Simulation summary

With r2SCAN+rVV10, we obtain for the (001) surface of HfSiS4 in C2/m an ionization energy of 6.9 eV. With r2SCAN+rVV10, we obtain for the (011) surface of BeCN2 in Pnma an ionization energy of 5.7 eV. With r2SCAN+rVV10, we obtain for CsCaP (001) in #129 an ionization energy of 2.0 eV. With DFT-PBE, we obtain for Li₂BaGe (101) in #59 an ionization energy of 2.8 eV. Calculations on the (110) surface of Sr3AsN in Pm-3m with r2SCAN+rVV10 yield an ionization energy of 1.8 eV. With DFT-r2SCAN, we obtain for the (100) surface of monoclinic ScOF in P21/c an ionization energy of 7.7 eV. With DFT-r2SCAN, we obtain for LT-lithium cobalt oxide (100) (no spin) an ionization energy of 4.5 eV. With r2SCAN+rVV10, we obtain for a (100) slab of ThTe₂ (thorium ditelluride) in #62 an ionization energy of 5.6 eV. With r2SCAN+rVV10, we obtain for Bi₂NF₃ (112) in #115 an ionization energy of 4.8 eV. Calculations on a (101) slab of PtS (platinum(II) sulfide) in #131 with r2SCAN+rVV10 yield an ionization energy of 5.7 eV. Calculations on MgMoO₃ (110) in #12 with DFT-r2SCAN yield an ionization energy of 4.1 eV. With r2SCAN+rVV10, we obtain for the (10-10) surface of alpha-UO3 in P-3m1 an ionization energy of 7.8 eV. With r2SCAN+rVV10, we obtain for BaCuAs (101̄2) in #194 an ionization energy of 2.9 eV. Calculations on tetragonal barium cyanamide (112) with r2SCAN+rVV10 yield an ionization energy of 3.9 eV. With rev-vdW-DF2, we obtain for alpha-platinum dioxide (0001) in #164 an ionization energy of 7.2 eV. With r2SCAN+rVV10, we obtain for Na₃Ca₂BiO₆ (010) in #70 an ionization energy of 4.5 eV.